DFT results

Sc3InN2As2 [P3m1] was studied in DFT-PBEsol, where its calculated band gap Eg equals 0.0 eV.
ordered Hf0.75Ti0.25O2 [C2/m] was studied in DD-RSH-CAM+SOC, where its calculated band gap Eg equals 5.6 eV.